SCAN predicts that Mg₆IrPd₂ (No. 164) has a DOS within ~0.4 eV of E_F of 0.327 states/eV per atom. PBEsol gives the Pb_Sc defect (site 3 of 3) in Sc₃InAl₃N₇ (No. 8) (site fraction 1/9) a net spin magnetic moment per cell of 0.996 μ_B and a highest spin magnetic moment among all atomic sites of 0.183 μ_B. r²SCAN+rVV10 gives the Co_Au defect (site 2 of 2) in ScAuO₃ (No. 65) (site fraction 1/6) a net spin magnetic moment per cell of 2 μ_B and a highest spin magnetic moment among all atomic sites of 1.712 μ_B. PBEsol gives the (100) surface of VMn₂Al₅ (No. 139) (7.6 Å thick film) an electron work function of 4.58 eV. PBEsol gives VNi₂Ge (No. 11) (remark: without LO-TO splitting) a maximum zone-center phonon frequency (no LO-TO splitting) of 317 cm^-1. r²SCAN+rVV10+SOC predicts that the (101) surface of LaNbO4 (I41/a) (14.6 Å film) has an ionization energy of 5.63 eV. PBEsol gives the Hᵢ× defect in Sc₃Au₂CuZn₃ (No. 157) (calculated in a cell of 27 atoms) a DOS within ~0.4 eV of E_F of 0.614 states/eV per atom. HSE06 gives the (100) surface of Cd4MnS4Se (I-4) (9.2 Å film) a highest spin magnetic moment among all atomic sites of 4.413 μ_B. LDA predicts that PbGeSi₃ (No. 44) (remark: doubtful: it includes the strain energy of another functional's geometry) has an E_f of 0.22 eV atom⁻¹. LDA gives the P_S defect (site 4 of 5) in ordered W₀.₇₅Mo₀.₂₅S₁.₂₅Te₀.₇₅ (No. 1) (site fraction 1/10) (remark: doubtful: it includes the strain energy of another functional's geometry) a substitutional energy of 1.77 eV. HSE06 predicts that a neutral Ga vacancy (site 1 of 2) in InGa2P3 (P-4m2) (24-atom cell) has a calculated HOMO-LUMO energy gap ΔE_HL of 0.000 eV. r²SCAN+rVV10 gives the (110) surface of YTi₂Co₃ (No. 123) (6.3 Å thick film) a surface energy γ of 1.98 J/m2.